[r2SCAN] hexagonal Sc4SbN3 (#194), at 600 K: frequency below which phonons contribute 50% of κ_L in 100 nm grains = 150 1/cm, frequency below which phonons contribute 90% of κ_L in 100 nm grains = 276 1/cm
[r2SCAN + spin-orbit coupling] trigonal CaMg2Bi2 (#164), hole transport (remark: The undoped crystal's own electrons and holes change the coefficient by 10 μV/K or more up to 10¹⁸ per cm³ at 600 K and up to 10¹⁹ at 900 K, and the second set's often at heavier doping and lower temperature too. Those values hang on the gap, and on giving electrons and holes the same relaxation time. r2SCAN usually makes a gap too narrow. HSE06 gives these bands a gap of 0.51 eV): Seebeck coefficient α for a doping density of 1e+18/cm³ at 900 K = 12 μV K⁻¹, Seebeck coefficient α for a doping density of 1e+19/cm³ at 900 K = 263 μV K⁻¹, Seebeck coefficient α for a doping density of 1e+20/cm³ at 900 K = 158 μV K⁻¹
[r2SCAN and HSE06] Gd3OsO7 (Amm2): elastic constant C44 = 85.5 GPa, elastic constant C55 = 68.4 GPa, elastic constant C66 = 97.3 GPa
[r2SCAN] Zn2SnSiN4 (I-4), at 300 K: κ_L,a = 41 W m⁻¹ K⁻¹, lattice thermal conductivity along the b axis = 41 W m⁻¹ K⁻¹, c-axis lattice thermal conductivity = 42 W m⁻¹ K⁻¹
[r2SCAN+rVV10] tetragonal Sr2CuO2I2 (#139): calculated minimum direct energy gap = 0.91 eV, calculated E_g (with SOC) = 0.51 eV
[r2SCAN + spin-orbit coupling] monoclinic Cu3AsSe3S (#8), hole transport (remark: The undoped crystal's own electrons and holes change the coefficient by 10 μV/K or more up to 10²¹ per cm³ at 300 K, up to 10²¹ at 600 K and up to 10²¹ at 900 K, and the second set's often at heavier doping and lower temperature too. Those values hang on the overlap, and on giving electrons and holes the same relaxation time. r2SCAN can close a real gap. HSE06 gives these bands no gap): Seebeck coefficient α for a doping density of 1e+18/cm³ at 900 K = 47 μV K⁻¹, Seebeck coefficient α for a doping density of 1e+19/cm³ at 900 K = 48 μV K⁻¹, Seebeck coefficient α for a doping density of 1e+20/cm³ at 900 K = 50 μV K⁻¹, Seebeck coefficient α for a doping density of 1e+21/cm³ at 900 K = 65 μV K⁻¹
[r2SCAN] alpha-TeO2 (#92): highest linear electro-optical (Pockels) coefficient = 0.51 pm/V, (n³r)_max = 5.85 pm/V, maximum electro-optic figure of merit n³r/ε (ε along the field) = 0.30 pm/V
[r2SCAN] Ti2S (Pnnm): average on-site IFC (Ti) = 176 N/m, average on-site IFC (S) = 196 N/m
[HSE06] monoclinic CoVS3 (#11): high-frequency dielectric constant = 13.3, refractive index (RI) = 3.65, birefringence = 0.547, R (below E_g) = 0.325, α_e = 14.8 Å³ per formula unit
[r2SCAN] monoclinic LaVO4 (#14), at 300 K: κ_L,a = 2.6 W m⁻¹ K⁻¹, lattice thermal conductivity along the b axis = 2.1 W m⁻¹ K⁻¹, c-axis lattice thermal conductivity = 2.4 W m⁻¹ K⁻¹
[r2SCAN + spin-orbit coupling] monoclinic BaCa(BO3)F (#8), hole transport: Seebeck coefficient α for a doping density of 1e+18/cm³ at 900 K = 736 μV K⁻¹, Seebeck coefficient α for a doping density of 1e+19/cm³ at 900 K = 537 μV K⁻¹, Seebeck coefficient α for a doping density of 1e+20/cm³ at 900 K = 338 μV K⁻¹, Seebeck coefficient α for a doping density of 1e+21/cm³ at 900 K = 130 μV K⁻¹
[r2SCAN + spin-orbit coupling] cubic Zn3N2 (#206), negative charge carriers (e⁻) (remark: The undoped crystal's own electrons and holes change the coefficient by 10 μV/K or more up to 10¹⁸ per cm³ at 600 K and up to 10¹⁹ at 900 K, and the second set's often at heavier doping and lower temperature too. Those values hang on the gap, and on giving electrons and holes the same relaxation time. r2SCAN usually makes a gap too narrow. HSE06 gives these bands a gap of 0.93 eV): Seebeck coefficient α for a doping density of 1e+18/cm³ at room temperature = -100 μV K⁻¹, Seebeck coefficient α for a doping density of 1e+19/cm³ at room temperature = -43 μV K⁻¹